Calculated properties

r2SCAN predicts that a (001)-oriented orthorhombic Zn<sub>2</sub>Fe surface (Cmcm, orthorhombic) (10.5 Å thick layer) has a surface energy per unit area of 1.37 J/m2.

PBEsol gives monoclinic Al<sub>2</sub>Ga<sub>3</sub>P<sub>4</sub>As (Cm, monoclinic) an atomic volume of 20.7 Å³/atom.